Calculations on substitutional Sb on the Sn site in AgCuSe₄SnZn in I-4, tetragonal with DFT-HSE06 yield a (+1/0) thermodynamic transition level above the valence band edge of 0.51 eV and a (+1/0) thermodynamic transition level below the conduction band edge of 0.28 eV.
Calculations on interstitial H in In3AlP4 in P-43m with DFT-HSE06 yield a (+1/-1) thermodynamic transition level above the valence band edge of 1.36 eV and a (+1/-1) thermodynamic transition level below the conduction band edge of 0.64 eV.
Calculations on substitutional F on the O site in high-temperature clinoenstatite (MgO₃Si) in C2/c, monoclinic (site 8f at 0.12 0.25 0.16) with DFT-HSE06 yield a (+1/-1) thermodynamic transition level above the valence band edge of 5.57 eV and a (+1/-1) thermodynamic transition level below the conduction band edge of 1.01 eV.
With r2SCAN with HSE06 band edges, we obtain for N on C's site in ScAl3C3 in P63/mmc (site 2d at 1/3 2/3 0.75) (remark: further charges may be stable) a (+1/0) thermodynamic transition level above the valence band edge of 0.74 eV and a (+1/0) thermodynamic transition level below the conduction band edge of 0.00 eV.
With DD-RSH-CAM, we obtain for the S self-interstitial in AgInS₂ in Pna2₁, orthorhombic a (+1/0) thermodynamic transition level above the valence band edge of 0.60 eV and a (+1/0) thermodynamic transition level below the conduction band edge of 1.52 eV.
With DD-RSH-CAM, we obtain for Te on Hg's site in HgCd3Te4 in P-4m2 a (+2/+1) thermodynamic transition level above the valence band edge of 0.29 eV, a (+2/+1) thermodynamic transition level below the conduction band edge of 1.15 eV, a (+1/0) thermodynamic transition level above the valence band edge of 0.48 eV, a (+1/0) thermodynamic transition level below the conduction band edge of 0.96 eV, a (0/-2) thermodynamic transition level above the valence band edge of 1.11 eV and a (0/-2) thermodynamic transition level below the conduction band edge of 0.33 eV.
Calculations on substitutional S on the F site in Ag₂F₈Zn₃ in C2/m, monoclinic (site 4i at 0.1 0 0.67) with DFT-HSE06 (remark: further charges may be stable) yield a (0/-1) thermodynamic transition level above the valence band edge of 1.48 eV and a (0/-1) thermodynamic transition level below the conduction band edge of 2.11 eV.
Calculations on substitutional F on the O site neighboring a Hf vacancy in HfO₄Zr in Pc, monoclinic (an ordered alloy) with PBE0 (remark: F_O–v_Hf(+1) can rearrange into a lower defect; the host may rearrange around F_O–v_Hf(+1); the host may rearrange around F_O–v_Hf(0); F_O–v_Hf can rearrange into a lower defect) yield a (+1/0) thermodynamic transition level above the valence band edge of 1.53 eV.